[ωB97X-D3(BJ)] protolytic cleavage of a ligand from TiBr₄ by (CH₃)₃CNH₂ yielding Ti((CH₃)₃CNH)Br₃ and HBr in the gas phase: reaction entropy at 298 K and 1 bar = -3.2 J/(mol K), zero-point contribution to the reaction enthalpy = -14.8 kJ/mol